DFT results

According to r2SCAN meta-GGA, CuAg4In (P4/mmm) has an imaginary part of the dielectric constant due to interband transitions at 0.5 eV of 54, an imaginary part of the dielectric constant due to interband transitions at 0.75 eV of 18, an imaginary part of the dielectric constant due to interband transitions at 1 eV of 11, an imaginary part of the dielectric constant due to interband transitions at 1.25 eV of 7.9, an imaginary part of the dielectric constant due to interband transitions at 1.5 eV of 7.0 and an imaginary part of the dielectric constant due to interband transitions at 2 eV of 11. According to r2SCAN meta-GGA, Ta2CrB6 (P6/mmm) has a saturation magnetic polarisation Js of 0.36 T and a spin polarization P at the Fermi energy of -5 %.